Simulation summary

* LaErO3 (space group Pnma): DFT-r2SCAN (remark: 4f moments left out) net magnetic moment 0.00 μB per atom
* double perovskite Ba2LuSbO6: r2SCAN0 net magnetic moment 0.00 μB per atom
* Ni2Ir (space group Immm): DFT-r2SCAN net magnetic moment 0.82 μB per atom
* Mg2CdS3 (space group Cmc21): r2SCAN+rVV10 net magnetic moment 0.00 μB per atom